Compound & Symmetry & Case & Theory & Remark & Result \\
\hline
In & Im-3m & - & WC & - & D(E) averaged from about 0.4 eV below to about 0.4 eV above E_F 0.493 states/eV per atom \\
AlGaSc & P-6m2 & Ge dopant on a Ga site (Ge_Ga), 1 in 12 & r²SCAN & - & D(E) averaged from about 0.4 eV below to about 0.4 eV above E_F 0.339 states/eV per atom \\
LaAu4Ga3 & P4/mmm & - & r²SCAN & - & D(E) averaged from about 0.4 eV below to about 0.4 eV above E_F 0.409 states/eV per atom \\
V2MgO4 & I41/amd & W dopant on a vanadium site (W_V), 1 in 8 & PBEsol & - & D(E) averaged from about 0.4 eV below to about 0.4 eV above E_F 0.560 states/eV per atom; degree of spin polarisation around E_F 3.30 %; total spin magnetic moment of the cell 2.233 μB; maximum local spin moment 1.466 μB \\
W3V2N5 & P-6m2 & Sn dopant on a vanadium site (Sn_V), 1 in 8 & HSE06 & doubtful: the cells may differ in a second way, such as a distortion that only some of them made, so their differences needn't come from the stated change & D(E) averaged from about 0.4 eV below to about 0.4 eV above E_F 0.299 states/eV per atom \\
VS2 & Cmcm & - & rVV10 & - & D(E) averaged from about 0.4 eV below to about 0.4 eV above E_F 0.480 states/eV per atom; degree of spin polarisation around E_F -36.50 %; maximum local spin moment 0.759 μB \\
PtPdTe3Se & - & neutral Te vacancy (site 1 of 3) in a sheet, 24-atom cell & HISS+SOC & - & D(E) averaged from about 0.4 eV below to about 0.4 eV above E_F 0.294 states/eV per atom \\
tau4-Al3FeSi2 & Pbcn & - & TASK & - & D(E) averaged from about 0.4 eV below to about 0.4 eV above E_F 0.233 states/eV per atom \\
Au7Pd5Ba & C2 & neutral vacant Au site (Va_Au) (next to 7 Au, 1 Ba and 6 Pd), 26-atom cell & PBEsol & - & D(E) averaged from about 0.4 eV below to about 0.4 eV above E_F 0.534 states/eV per atom \\
CrCu2Cs2Te4 & C2/m & - & HSE12s & - & D(E) averaged from about 0.4 eV below to about 0.4 eV above E_F 0.294 states/eV per atom; degree of spin polarisation around E_F 14.81 %; maximum local spin moment 3.576 μB \\
AlMg4Ca5 & P4/mmm & neutral vacant Al site (Va_Al), 40-atom cell & r2SCAN+D3(BJ) & - & D(E) averaged from about 0.4 eV below to about 0.4 eV above E_F 0.738 states/eV per atom \\
Mg3Au2In & Pmc21 & neutral Au vacancy (next to 1 In and 8 Mg), 24-atom cell & PBEsol & doubtful & D(E) averaged from about 0.4 eV below to about 0.4 eV above E_F 0.310 states/eV per atom \\